| Crystal | Symmetry | System | Functional | Remark | Result |
|---|---|---|---|---|---|
| beta-gallia | - | As substitutional on Ga, 4-fold O-coordinated Ga site, mean distance 1.84 Å, total magnetic moment 0 μB for q = +2 and 1 μB for q = +1 | HISS | one charge is never the lowest (negative U); the host also self-traps holes; such values missed their lab check | vertical emission energy if radiative (hole capture at charge +1) 1.98 eV |
| monoclinic HfO2 | P21/c | Lu on Hf's site next to a vacancy of O, on the O site with 3 Hf neighbours at a mean 2.08 Å, net spin 1 μB at charge 0 and 0 μB at charge -1 | DD-r2SCAN | such values missed their lab check | vertical emission energy if radiative (electron capture at charge 0) 0.58 eV; vertical photoionization energy (electron release from charge -1) 2.54 eV |
| beta-trisilicon tetranitride | - | B substitutional on Si neighboring Si on the N site, 3-fold Si-coordinated N site, mean distance 1.73 Å, total magnetic moment 0 μB for q = 0 and 1 μB for q = -1 | DD-r2SCAN | the same atoms are lower as another defect; one charge is never the lowest (negative U); such values missed their lab check | vertical emission energy if radiative (electron capture at charge 0) 0.61 eV; vertical photoionization energy (electron release from charge -1) 3.33 eV; vertical emission energy if radiative (hole capture at charge -1) 3.62 eV; vertical photoionization energy (hole release from charge 0) 6.35 eV |